formula, system, functional, remark, Bader charge on the attacked La atom [e], Bader effective charge of the departing O atom [e], net Bader charge on the reacting molecule's O [e], net atomic charge of the transferred H from Bader analysis [e]
amorphous phase of LaAlO3, "reaction La-O + CH3OH → La-OCH3 + H-O of one molecule with one La-O bond, site: 2.33 Å La–O bond (typical), attacked La CN 7 (O), leaving O with 1 Al and 2 La neighbours at 98° and 131° to the bond, end point of the reaction", r2SCAN+rVV10, a learned potential made the glass; other bonds change too; the attacked bond doesn't fully break, 2.18, -1.43, -1.39, 0.60